Computed values

rev-vdW-DF2 run on SnTe2 [P63mc, hexagonal] finished: DOS within ~0.2 eV of EF = 0.571 states/eV per atom
DFT (PBEsol) run on Ag2AlO4 [I41/a, tetragonal], on the lattice of Ag2InO4 (remark: doubtful: the average over energy may be far from the value at the Fermi level itself, and can even change the other way) finished: DOS within ~0.4 eV of EF = 0.535 states/eV per atom
MACE-MPA-0+D3(BJ) (machine-learned potential) run on ZnIn2GeO6 [R3] finished: volume = 11.4 Å³/atom
DFT (PBEsol) run on TiNb6Pb [Amm2, orthorhombic], on the lattice of TiNb6Ga finished: DOS within ~0.2 eV of EF = 0.962 states/eV per atom